Calculated properties

Formula  Space group  System  Method  Remark  Result
gas-phase DEA channel Rh(NH₂) + e⁻ → Rh⁻ + NH₂  -  -  PBE0-D3(BJ)//ωB97X-D3(BJ)  not checked against measurements; an atom's spin-orbit lowering may be too small  thermochemical threshold energy at 0 K 1.59 eV
organosilicate glass (SiCOH) with one methyl group to each Si (modelled as Si22C22O33H66)  -  reaction Si-O + H2 → Si-H + H-O of one molecule with one Si-O bond, at one 1.63 Å bond picked as typical, with the attacked Si bonded to 3 O and 1 C, and the leaving O to 2 Si at an angle of 148° to the bond  r²SCAN on r²SCAN+rVV10 geometries  the same calculation in r2SCAN+rVV10 missed its lab check on reaction energies; the glass is a bond-switching model  reaction energy (from the free gas and the empty glass, negative if favourable) 1.35 eV
solid ZnF₂  P42/mnm  etch reaction ZnF2(s) + 2 NH3(g) → ZnF2(NH3)2(g)  rev-vdW-DF2//r²SCAN+rVV10  only r2SCAN+rVV10 has a lab check's verdict  overall reaction energy per atom removed 0.62 eV
amorphous HfO₂ surface with an OH density of 6.7 nm⁻²  -  reaction [C5H9O2]* + Hf(NMe2)4 → NMe2* + [C5H9O2]Hf(NMe2)3* (Hf(NMe2)4 = tetrakis(dimethylamido)hafnium) at a full inhibitor layer of pivalic acid (bound by tBuCOOH + OH* → C5H9O2* + H2O; 3.3 per nm²), less one molecule per cell,, A = 1.19 nm² per cell  ωB97M-V//r²SCAN+rVV10  not checked against measurements; in the adsorbed product the ligand only bridges to the surface; one patch of a glass that a learned potential made  reaction energy (from the separated reactants to the adsorbed products) -0.76 eV
aqueous cleavage of the Si-Si bond of SiH(NH2)2-SiH3 (a cluster model of silicon-rich nitride) by HF2⁻  -  3 additional explicit H₂O, etchant at 1 mol L⁻¹, associative reaction path  LC-ωPBE-D3(BJ)/SMD//B3LYP-D4  this method missed its lab check; probably overstates the barrier, as another protonated group would leave first  Gibbs energy barrier at 25 °C (largest rise from the reactants or any minimum reached first) 71.9 kJ/mol; log10 of the Eyring rate per bond in s⁻¹ (25 °C, 1 mol/L of etchant) 0.2
initially bare Ni(100), after adsorbing 1.0 N per nm²  -  reaction NH3(g) → N(surface) + 3/2 H2(g), 0.96 nm² cell  RPBE//r²SCAN+rVV10  r2SCAN+rVV10 missed its lab check; its electronic state is in doubt  mean reaction energy (from zero up to this coverage) 0.25 eV
*SiI₂ → *SiI + *I over Cu(111)  -  -  r²SCAN+rVV10//rev-vdW-DF2  not checked against measurements  reaction energy (each species adsorbed separately) -0.65 eV
a-Ga-Zn-O (cation ratio Ga:Zn = 5:1)  -  O atom (bonded to 3 Ga and 1 Zn; 2.99 Å from the defect) at interstitial H (charge -1; as a hydroxyl; nearest metals Ga at 2.4 Å, Ga at 2.4 Å, Zn at 2.9 Å, Ga at 2.9 Å and Ga at 3.3 Å)  r2SCAN meta-GGA  such values missed their lab check; a learned potential made the glass; metals trap two of the electrons, and in HSE06 such forms are almost never as stable as charge +1  quadrupole coupling C_Q of ¹⁷O 2.61 MHz; field-gradient asymmetry η 0.36
pair of neutral As and Bi atoms in vacuum  -  lowest-energy state found, classical scattering from the repulsive branch, as a function of c.m. collision energy  scalar-relativistic ωB97M-V  not checked against measurements  momentum-transfer cross section (at 100 eV) 5.14 Å²; momentum-transfer cross section (at 300 eV) 3.32 Å²; momentum-transfer cross section (at 1000 eV) 1.90 Å²; momentum-transfer cross section (at 3000 eV) 1.04 Å²
indium-doped AlN, hexagonal BN-like polymorph with planarity enforced, 16.7% cation-site doping  -  epitaxial constraint: wurtzite-phase (0001), biaxial strain +3%, single quasirandom configuration, Al₄₀In₈N₄₈  r2SCAN meta-GGA  the same calculation in HSE06 missed its lab check  theoretical band gap (counting any defect levels) 2.78 eV
quartz (silica)  P3₂21  B–Mg complex (BSi–MgSi), charge 0, spin 1/2, about C1 symmetry, nucleus: Mg with 4 O at 1.82 to 2.25 Å, part of the defect, 2.12 Å from the atom with the most spin  PBEsol on HSE06 geometries  -  quadrupole coupling eQVzz/h of ²⁵Mg -23.7 MHz; net spin on the atom (in its Voronoi cell) -0.002 electrons
anatase titanium dioxide  -  vacancy–H complex (V_Ti–Hᵢ), charge state -3  r2SCAN meta-GGA  -  Bader charge of O (one atom 1.4 Å from the defect's centre) -1.27 e; Bader charge of O (one atom 1.7 Å from the defect's centre) -1.08 e; Bader charge of O (mean over 3 atoms 2.4 Å from the defect's centre) -1.04 e; Bader charge of O (one atom 2.6 Å from the defect's centre) -1.01 e; Bader charge of Ti (one atom 2.7 Å from the defect's centre) 2.31 e; Bader charge of Ti (one atom 2.8 Å from the defect's centre) 2.30 e
H loss from cyclo[CH(CH₂CH₃)CH₂CH₂CH₂CH₂CH₂]* to the surface, giving cyclo[C(CH₂CH₃)CH₂CH₂CH₂CH₂CH₂]* + H*, on Mo(321)  -  -  rev-vdW-DF2  this method missed its lab check  activation barrier from the adsorbed reactant 0.75 eV; energy of the transition state relative to the gas-phase reactant -0.20 eV
beta-silicon nitride  P6₃/m  Ga incorporated on the Si sublattice (GaSi), charge 0, spin 1/2, about Cs symmetry, nucleus: Ga with 4 N at 1.85 to 1.95 Å, part of the defect, 1.95 Å from the atom with the most spin  PBEsol on HSE06 geometries  the isotropic part lacks core polarization  isotropic ⁶⁹Ga hyperfine coupling a -41.5 MHz; axial ⁶⁹Ga hyperfine coupling b (A∥ = a + 2b) -1.43 MHz
amorphous InGaZnO₄  -  O atom (bonded to 1 In, 1 Ga and 2 Zn at 1.83 to 2.61 Å), undefected host, quenched structure no. 7  r2SCAN meta-GGA  such values missed their lab check; a learned potential made the glass  quadrupole coupling C_Q of ¹⁷O -3.68 MHz; field-gradient asymmetry η 0.75
Ce-doped tetragonal ZrO₂ (P42/nmc) with 6.25% of the cation sites substituted  -  εxx = εyy = -1% referred to the polar phase's (001) plane, this phase's own lowest-energy orientation, one SQS realization, Zr₃₀Ce₂O₆₄  r2SCAN meta-GGA  not checked against measurements  shortest edge of the pseudocubic cell 5.047 Å; middle edge of the pseudocubic cell 5.135 Å; longest edge of the pseudocubic cell 5.252 Å
gas-phase O-loss channel [IrOCl₂]⁺ → [IrCl₂]⁺ + O  -  -  ωB97M-V//ωB97X-D3(BJ)  not checked against measurements  dissociation energy at 0 K 4.25 eV
SiMe3(NHSiMe3) adsorbed on hydroxylated monoclinic ZrO2(-111), with 4.5 bridging OH per nm²  -  molecular adsorbate, areal density 0.75 nm⁻²  rev-vdW-DF2//r²SCAN+rVV10  not checked against measurements; a bond of the surface opens  adsorption energy (negative if bound) -0.90 eV
a-InGeO_x (In:Ge = 5:1)  -  -  TASK  a learned potential made the glass; not checked against measurements  mean electron effective mass 0.261 m_e
NiSi  Pnma  (102) surface, outer planes as cut: Ni/Si/Ni/Ni at depths of 0.0/0.1/0.6/1.3 Å, axes: 5.2 × 3.4 × 5.6 Å  optB88-vdW//rev-vdW-DF2  not checked against measurements  surface energy (at mid-range chemical potentials) 2.69 J/m2
an adatom of O on free-standing monolayer InSe  -  -  HSE06 hybrid DFT  the same atoms are lower as another defect; not checked against measurements  binding energy of the free neutral atom to the sheet (positive if bound) 2.61 eV
the gas-phase protolysis WOCl4 + HCOOH → WO(HCOO)Cl3 + HCl  -  -  PW6B95-D3(BJ)//ωB97X-D3(BJ)  the same calculation in ωB97M-V missed its lab check on transition metals' reaction enthalpies  reaction enthalpy at 298 K -2.3 kJ/mol
rutile TiO₂/ZrO₂ (001) superlattice  -  7 and 1 cation planes in turn, stress-free, space group Pmna  r²SCAN+rVV10  not checked against measurements  share of O in the valence band edge 0.97; share of Ti in the conduction band edge 0.95
non-crystalline In–Ga–Zn oxide with [In]:[Ga]:[Zn] = 3:1:2  -  O atom (neighbours In at 2.04 Å (which has 5 O), In at 2.07 Å (5 O), In at 2.08 Å (5 O)), undefected host, quenched structure no. 3, broadening width 1 eV, energies corrected to reproduce the experimental peak in ZnO  LAK with a full core hole on r²SCAN geometries  not checked against measurements; a learned potential made the glass  peak cross-section of the O K-edge absorption (1st of 2 peaks) 0.96 Mb; peak cross-section of the O K-edge absorption (2nd of 2 peaks) 0.44 Mb